DFT results

## MgHf4Se8 (space group R-3m), Zr at the Hf position (Zr_Hf) (site 1 of 2), 1 in 8
DFT-PBEsol results
substitution energy E_sub: -0.29 eV

## La2Co3RuGe4 (space group C222), Al substituting for Co (site 2 of 3), 1 in 9
DFT (r2SCAN) results
substitution energy E_sub: 0.06 eV

## In6PAs2Sb3 (space group P3m1), C at the P position (C_P), 1 in 4
MACE-MPA-0 (machine-learned potential) results
substitution energy E_sub: 3.16 eV

## BaYMn4P4 (space group P4/mmm), Sb substituting for P (4-fold site), 1 in 16
DFT (r2SCAN) results
substitution energy E_sub: 1.59 eV

## InAlN2 (space group Cm), Si at the Al position (Si_Al) (site 2 of 3), 1 in 8
r2SCAN+rVV10 results
substitution energy E_sub: 1.90 eV

## TaWMoN3 (space group P3), Ru substituting for Mo, 1 in 6
PET-OMat-S (machine-learned potential) results
substitution energy E_sub: 1.27 eV

## Cu2Al3 (space group P-3m1), Cd at the Cu position (Cd_Cu), 1 in 12
hybrid DFT (HSE06) results
substitution energy E_sub: 2.01 eV

## geikielite (MgTiO3), Mn at the Mg position (Mn_Mg), 1 in 8
DFT-PBEsol results
substitution energy E_sub: 2.97 eV